Simulation summary

r²SCAN on r²SCAN+rVV10 geometries run on hydrogenated amorphous Si network (H12Si108) in which 10% of the atoms are H, reaction Si-H + HCl → Si-Cl + H2 of one molecule with one Si-H bond, scissile Si–H bond of 1.49 Å, picked for low TS energy, attacked Si bound to H at 1.49 Å and Si at 2.40, 2.44, 2.47 Å, leaving H bound to 1 Si (remark: not checked against measurements; a learned potential made the glass; some cells of the glass have a lower form) finished: energy of the pre-reaction complex relative to the gas-phase molecule and the bare glass = -0.14 eV